formula & space group & system & method & remark & result \\
\hline
Y6P3TeSe2 & P-1 & As substituting for P (site 2 of 2), 1 in 9 & r2SCAN+SOC & doubtful: it includes the strain energy of another functional's geometry & substitution energy E$_{sub}$ 0.20 eV \\
orthorhombic SnNi$_2$Ce$_2$(0 1 0) slab & Immm & 8.6 Å film & DFT-PBEsol & - & electronic density of states near the Fermi level (within about 0.2 eV) 2.096 states/eV per atom; spin polarisation near the Fermi level 38.41 %; largest local spin magnetic moment μ$_{spin}$ 0.548 Bohr magnetons \\
rhombohedral Al$_3$PtRu$_4$Ti$_2$(11-20) slab & R3m & 4.3 Å film & DFT-HSE06 & - & electronic density of states near the Fermi level (within about 0.2 eV) 0.441 states/eV per atom \\
monoclinic Nb$_2$CaO$_6$(0 1 0) slab & C2/m & 5.7 Å film & DFT-PBEsol & - & surface energy per unit area 0.96 J/m² \\
orthorhombic CdCu$_2$SiS$_2$Te$_2$(1 1 0) slab & Fmm2 & 11.5 Å film & DFT-HSE06 & - & theoretical minimum vertical band gap 2.100 eV \\
monoclinic Mn$_2$V$_6$Ti(1 0 0) slab & C2/m & 4.4 Å film & DFT-r2SCAN & doubtful & theoretical E$_{gap}$ 0.00 eV \\
MnFe3 & P4/mmm & - & MS-B86bl & doubtful: it includes the strain energy of another functional's geometry & E$_{form}$ 0.06 eV per atom \\
tetragonal Pb$_2$BeMgP$_4$ & I-4 & - & DFT-PBEsol & - & Voigt–Reuss–Hill shear modulus 29.96 GPa; VRH Young's modulus 77.25 GPa; elastic stiffness constant C$_{11}$ 82.84 GPa; elastic stiffness constant C$_{12}$ 49.15 GPa; elastic stiffness constant C$_{13}$ 47.46 GPa; elastic stiffness constant C$_{33}$ 96.34 GPa \\
tetragonal Bi$_8$Rh$_3$Y$_4$ & P-4m2 & neutral Y-on-Bi antisite defect (site 2 of 4), 30-atom cell & r2SCAN+SOC & doubtful & electronic density of states near the Fermi level (within about 0.4 eV) 0.648 states/eV per atom \\
rhombohedral Mo$_6$Ta(0001) slab & R-3m & 19.1 Å film & PET-MAD-S 1.6 (machine-learned potential) & - & surface energy per unit area 3.35 J/m² \\
PuTe2 & P4/nmm & - & DFT-PBEsol & - & E$_{form}$ -1.04 eV per atom \\
rhombohedral AlFeMnMoV & R3m & - & DFT-HSE06 & - & theoretical E$_{gap}$ 0.00 eV \\
Li4Ba3Bi4 & C2/m & neutral Ba interstitial, 33-atom cell, from the pure elements & r2SCAN+SOC & doubtful: it includes the strain energy of another functional's geometry & ΔE$_f$ 0.84 eV \\
monoclinic Ba$_2$CN$_2$Br$_2$ & C2/m & neutral missing Ba atom, 28-atom cell & DFT-HSE06 & - & theoretical widest DOS gap near the Fermi level E$_F$ 3.984 eV; theoretical HOMO-LUMO gap 0.581 eV; total magnetic moment per cell 2 Bohr magnetons; largest local spin magnetic moment μ$_{spin}$ 0.411 Bohr magnetons \\
tetragonal ordered LiCl$_{0.5}$Br$_{0.5}$ & P-4m2 & neutral missing Br atom, 32-atom cell & LC-ωPBE & doubtful & theoretical widest DOS gap near the Fermi level E$_F$ 5.938 eV \\
tetragonal Ga$_3$Mn$_2$ & P4/m & Zn replacing Ga (next to 8 Ga and 4 Mn), 1 in 18 & PBEsol+DMFT & - & largest screened d-shell local moment in the paramagnetic phase 2.785 Bohr magnetons; max. instantaneous d moment 3.132 Bohr magnetons \\
monoclinic MoTiSe$_4$ & C2/m & 2D sheet, 1 layer & MS1 & doubtful: it includes the strain energy of another functional's geometry & E$_{form}$ -0.76 eV per atom \\
rhombohedral Ag$_3$Fr$_3$Sb$_2$ & R-3m & - & PET-MAD-S 1.6 (machine-learned potential) & - & V/N 39.3 Å³/atom \\
triclinic Mg$_2$Ba$_2$Sb$_3$ & P-1 & neutral interstitial H atom, 28-atom cell & MS-B86bl & - & total magnetic moment per cell 1.001 Bohr magnetons; largest local spin magnetic moment μ$_{spin}$ 0.110 Bohr magnetons \\
tetragonal RhV$_7$(1 0 0) slab & I4/mmm & 10.4 Å film & DFT-PBEsol & - & work function φ 4.74 eV \\
tetragonal Pt$_2$HfMgSb$_2$ & I-42d & - & DFT-HSE06 & - & theoretical minimum vertical band gap 0.173 eV \\
tetragonal BiZrHf(1 0 0) slab & I4mm & 11.2 Å film & DFT-r2SCAN & - & nearest-neighbor distance averaged over all atoms 3.085 Å; film thickness (nucleus to nucleus) 9.634 Å; minimum interatomic distance 3.050 Å \\
TlMnCl3 & Pnma & (010) surface, 3.8 Å film & DFT-PBEsol & - & magnetic moment per atom 1.00 Bohr magnetons per atom \\
tetragonal ZrSc$_4$N$_4$(1 0 1) slab & I4/m & 11.4 Å film & DFT-HSE06 & doubtful: it includes the strain energy of another functional's geometry & surface energy per unit area 1.92 J/m² \\
rhombohedral AuLiH$_2$(11-20) slab & R-3m & 14.1 Å film & r2SCAN+D3(BJ)-ATM & - & surface energy per unit area 0.54 J/m² \\
K2PtSb2 & Cmcm & (010) surface, 14.5 Å film & DFT-HSE06 & - & theoretical minimum vertical band gap 1.139 eV \\
La3Pt3P2 & - & (001) film, about 8 Å thick (on the ordered crystal's own axes) & DFT-r2SCAN & - & work function φ 3.82 eV \\
Ga3AlN3P & R3m & As substituting for N, 16.7% As & DFT-r2SCAN & - & lattice parameter along the a axis 6.879 Å; unit-cell parameter c 8.474 Å; doped-site bond distance d$_{avg}$, averaged over the 4 nearest neighbours 2.293 Å; ΔV$_{atom}$/V$_{atom}$ 10.08 % \\
orthorhombic Al$_2$In$_3$P$_4$As(1 0 0) slab & Imm2 & 8.1 Å film & DFT-PBEsol & - & ionization potential 5.33 eV \\
ScIrSn & P-62m & - & vdW-DF-cx & - & theoretical E$_{gap}$ 0.00 eV \\
trigonal AlZnPd$_4$Zr$_2$(10-10) slab & P-3m1 & 7.4 Å film & vdW-DF3-opt2 & - & work function φ 4.19 eV \\
monoclinic Pt$_2$SSe$_2$Te & P2$_1$ & 2D sheet, 3 layers & rev-vdW-DF2 & - & average electron effective mass 0.75 m_e \\